DFT results

Sn replacing Ta (Sn(Ta)) (next to 4 Ga, 8 Ta and 3 Zr) in orthorhombic Ga2Ta3Zr [#42] (1 out of 18) was studied in DFT (r2SCAN), where its energy of substitution equals 1.11 eV. Zn substituting for Al in Nb2Al [I4/mcm] (1 in 16) was studied in DFT (PBEsol), where its energy of substitution equals 0.40 eV.